{"formula": "silanol-terminated SiO2 (α-cristobalite, (101) face) with 4.9 single ≡Si–OH sites per nm²", "case": "C atom (in C7H9O2Si; bonded to 2 C and Si) of the adsorbed product of the step O-SiPh(OMe)2* + H2O → O-SiPh(OH)(OMe)* + MeOH (earlier: SiPh(OMe)3 binds at O-H and loses OMe as MeOH), coverage = 0.61/nm2", "xc": "HSE06 ΔSCF on r2SCAN+rVV10 geometries", "remark": "not checked against measurements; the product may have lower forms", "core-level C 1s binding-energy shift (relative to C bonded to 2 C and Si in gaseous SiPh(OMe)3) [eV]": 0.12}